When an O atom (neighbours Ga at 1.80 Å (which has 4 O), Zn at 1.91 Å (4 O), Zn at 1.91 Å (4 O); 3.32 Å from the defect) at an O vacancy (charge +2; the missing O was bonded to 1 Ga and 2 Zn; nearest metals Zn at 2.5 Å, Zn at 2.5 Å, Ga at 2.8 Å, Ga at 3.1 Å and Ga at 3.4 Å) in amorphous Ga-Zn mixed oxide with a molar Ga-to-Zn ratio of 1:1 is calculated with DFT (r2SCAN) (remark: such values missed their lab check; a learned potential made the glass; includes a lasting rearrangement of the glass), the ¹⁷O NMR quadrupolar coupling parameter C_Q is 5.02 MHz and the quadrupolar asymmetry is 0.52.

When an O atom (neighbours Zn at 1.98 Å (which has 4 O), In at 2.11 Å (6 O), In at 2.18 Å (6 O), In at 2.19 Å (5 O); 2.28 Å from the defect) at an O vacancy (charge +2; the missing O was bonded to 3 In and 1 Zn; nearest metals In at 2.2 Å, In at 2.4 Å, In at 2.4 Å, Zn at 2.9 Å and Ga at 3.5 Å) in In-Ga-Zn oxide (amorphous, 2:1:1 metal atomic ratio) is calculated with DFT (r2SCAN) (remark: such values missed their lab check; a learned potential made the glass; includes a lasting rearrangement of the glass; the sign means little, as η is near 1), the ¹⁷O NMR quadrupolar coupling parameter C_Q is 1.38 MHz and the quadrupolar asymmetry is 0.88.

We ran DFT (r2SCAN) on an O atom (bonded to 1 In, 1 Ga and 2 Zn; 2.93 Å from the defect) at interstitial H (charge -1; as a hydroxyl; nearest metals Ga at 2.4 Å, Zn at 2.4 Å, In at 2.7 Å, Ga at 3.0 Å and Ga at 3.0 Å) in amorphous In-Ga-Zn oxide (In:Ga:Zn = 1:3:2) (remark: such values missed their lab check; a learned potential made the glass; metals trap two of the electrons, and in HSE06 such forms are almost never as stable as charge +1) and found that its ¹⁷O NMR quadrupolar coupling parameter C_Q is 3.70 MHz and its quadrupolar asymmetry is 0.17.

We ran r2SCAN with semicore states on an O atom (bonded to 1 Ga and 3 Zn at 1.94 to 2.10 Å) in In-Ga-Zn oxide (amorphous, 1:3:6 metal atomic ratio) (defect-free, melt-quenched sample 6) (remark: such values missed their lab check; a learned potential made the glass) and found that its ¹⁷O NMR quadrupolar coupling parameter C_Q is 5.76 MHz.

When an O atom (bonded to 1 Ga and 2 Zn; to 1 Ga and 3 Zn without the defect; 3.58 Å from the defect) at an O vacancy holding one H (charge -1; as H on metal; the missing O was bonded to 3 Ga; nearest metals Ga at 1.5 Å, Ga at 1.9 Å, Ga at 2.0 Å, Zn at 2.5 Å and Zn at 3.4 Å) in amorphous Ga-Zn oxide (Ga:Zn = 1:2) is calculated with HSE06 on r2SCAN geometries (remark: such values missed their lab check; a learned potential made the glass; it may ionize in a larger cell; metals trap two of the electrons, and in HSE06 such forms are almost never as stable as charge +1), the ¹⁷O NMR quadrupolar coupling parameter C_Q is 4.09 MHz.

We ran HSE06 on r2SCAN geometries on an O atom (bonded to 2 In and 2 Zn; 2.96 Å from the defect) at interstitial H (charge -1; as H on metal; nearest metals Zn at 1.8 Å, In at 2.0 Å, Zn at 2.8 Å, Zn at 3.0 Å and In at 3.0 Å) in amorphous In-Zn mixed oxide with a molar In-to-Zn ratio of 1:2 (remark: such values missed their lab check; a learned potential made the glass; usually not the lowest form at this charge) and found that its ¹⁷O NMR quadrupolar coupling parameter C_Q is 1.63 MHz.

We ran LAK on r2SCAN geometries on an O atom (bonded to 4 In; 3.55 Å from the defect) (the lower in coupling of 2 such) at interstitial H (charge +1; as a hydroxyl; nearest metals In at 2.4 Å, In at 2.4 Å, In at 2.8 Å, In at 2.9 Å and In at 2.9 Å) in amorphous In-Ga mixed oxide with a molar In-to-Ga ratio of 3:1 (remark: such values missed their lab check; a learned potential made the glass) and found that its ¹⁷O NMR quadrupolar coupling parameter C_Q is -1.65 MHz.

We ran r2SCAN with semicore states on an O atom (bonded to 2 Ga and 1 Zn at 1.81 to 2.04 Å) in In-Ga-Zn oxide (amorphous, 1:4:1 metal atomic ratio) (defect-free, melt-quenched sample 6) (remark: such values missed their lab check; a learned potential made the glass) and found that its ¹⁷O NMR quadrupolar coupling parameter C_Q is 4.89 MHz.

When an O atom (bonded to 2 In and 1 Ga at 1.86 to 2.11 Å) in amorphous In-Ga mixed oxide with a molar In-to-Ga ratio of 1:1 (defect-free, melt-quenched sample 8) is calculated with LAK on r2SCAN geometries (remark: such values missed their lab check; a learned potential made the glass), the ¹⁷O NMR quadrupolar coupling parameter C_Q is 4.48 MHz.

When an O atom (bonded to 4 In; 3.89 Å from the defect) at interstitial H (charge +1; as a hydroxyl; nearest metals In at 2.6 Å, In at 2.6 Å, In at 2.8 Å, Ga at 2.8 Å and Ga at 3.0 Å) in amorphous In-Ga mixed oxide with a molar In-to-Ga ratio of 2:1 is calculated with HSE06 on r2SCAN geometries (remark: such values missed their lab check; a learned potential made the glass), the ¹⁷O NMR quadrupolar coupling parameter C_Q is 2.19 MHz.

We ran DFT (r2SCAN) on an O atom (bonded to 1 Ga and 2 Zn; 3.07 Å from the defect) at interstitial H (charge +1; as a hydroxyl; nearest metals Ga at 2.3 Å, Zn at 2.3 Å, Ga at 2.6 Å, Ga at 2.7 Å and Ga at 2.8 Å) in amorphous Ga-Zn mixed oxide with a molar Ga-to-Zn ratio of 5:1 (remark: such values missed their lab check; a learned potential made the glass; includes a lasting rearrangement of the glass) and found that its ¹⁷O NMR quadrupolar coupling parameter C_Q is 5.55 MHz and its quadrupolar asymmetry is 0.53.

When an O atom (bonded to 1 In and 2 Ga; 2.20 Å from the defect) at interstitial H (charge -1; as a hydroxyl; nearest metals Ga at 2.3 Å, Ga at 2.6 Å, Zn at 2.6 Å, Ga at 2.7 Å and In at 2.9 Å) in amorphous In-Ga-Zn oxide (In:Ga:Zn = 3:2:1) is calculated with HSE06 on r2SCAN geometries (remark: such values missed their lab check; a learned potential made the glass; it may ionize in a larger cell; metals trap two of the electrons, and in HSE06 such forms are almost never as stable as charge +1), the ¹⁷O NMR quadrupolar coupling parameter C_Q is 3.64 MHz.